Calculated properties

PBEsol predicts that U$_2$O$_2$Cl$_5$ (No. 65) has a largest atomic spin magnetic moment of 1.555 μ_B.